DFT results

| Crystal | Symmetry | Theory | Remark | Energy relative to the I-4 order [meV/atom] |
|---|---|---|---|---|
| ZnGa2Se4 | Aem2 | DFT (PBEsol) | - | 11.03 |
| AgCuIn2Se4 | Ama2 | DFT (PBEsol) | - | 39.06 |
| MgGePb2N4 | Fmm2 | PET-OMat-S (machine-learned potential) | - | 46.05 |
| LiCuGa2S4 | Ama2 | DFT (PBEsol) | - | 56.76 |
| Ag2PbGeS4 | Fmm2 | DFT (PBEsol) | - | -36.19 |
| HgGa2S4 | Fmm2 | r2SCAN meta-GGA | - | 17.93 |
| Cu2InGaSe4 | Aem2 | MACE-MPA-0 (machine-learned potential) | - | 31.65 |
| ZnGa2Te4 | Fmm2 | DFT (PBE) | - | 7.381 |
| Cd2SnGeAs4 | P1 | LAK | doubtful: it includes the strain energy of another functional's geometry | 61.55 |
| Cu2ZnSnSe4 | Fmm2 | DFT-LDA | - | 4.291 |
| HgIn2Te4 | Ama2 | r2SCAN meta-GGA | - | 13.32 |
| InBiGaAlSb4 | Ama2 | DFT-LDA | doubtful: it includes the strain energy of another functional's geometry | -0.967 |